At the r2SCAN+U level, monoclinic BaGa2O(PO4)2 (#5) shows a ρ of 4.35 g/cc and an energy relative to competing phases of 92 meV atom⁻¹. According to r²SCAN, tetragonal La4Cu2O (#139) has a shear modulus of elasticity of 22 GPa and a Young's modulus of elasticity of 60 GPa. According to r2SCAN+rVV10, tetragonal Cd3ZnS4 (#121) has a magnetic moment per atom of 0.00 μ_B/atom. At the r²SCAN level, triclinic Cu2ZnSiSe2S2 (#1) (temperature: 300) shows a lattice contribution to the c-axis thermal conductivity at room temperature from Boltzmann transport theory at the r2SCAN level of 5.02 W/mK. At the r²SCAN level, raspite (PbWO4) (P21/c) shows an optical dielectric constant calculated with r2SCAN of 4.83. Measurements on PbWO4 (I41/a) find an electronic permittivity of 4.3 (single crystal, in the basal plane, 293 K, infrared reflectivity oscillator fit). According to r²SCAN, orthorhombic PrMg5Hg2 (#71) has an electrical resistivity at 300 K of 15.3 μΩ cm. According to r²SCAN, Co4Be3B (P4/mmm) has an intermediate-to-maximum principal plasma frequency ratio of 1, a solar absorption efficiency of a flat surface of 38 %, a visible light transmittance of a film 200 nm thick of 0.00 %, a negative of the ratio of the real to the imaginary part of the permittivity at 555 nm of 0.03, a reflectance (555 nm) of 52 % and a difference in %R between polarizations (λ = 555 nm) of 0 points. At the r²SCAN level, TaV3Ga2C2 (P3m1) shows a formation energy per atom of -0.57 eV/atom. According to r²SCAN, monoclinic LiFeSi (#11) has a bulk modulus K of 60 GPa. At the HSE06 level, scheelite SrWO4 (#88) shows a calculated smallest valence-to-conduction band separation at the same k-point of 6.05 eV and a calculated electronic band gap Eg with SOC included of 6.01 eV. At the r²SCAN level, Sc2RhGa (Fm-3m) shows a magnetic moment per atom of 0.00 μ_B/atom. At the phonons at Γ and the response to a field (r2SCAN+rVV10) level, InGeSe3 (P-31m) shows an ε_static as supplied to AMSET of 13.8 and an effective energy of the polar optical phonons of 22 meV.